We ran PET-OMAD-S (machine-learned potential) on cubic HfO₂ (Fm3̄m) and found that its E − E(P21/c) is 68.71 meV per atom.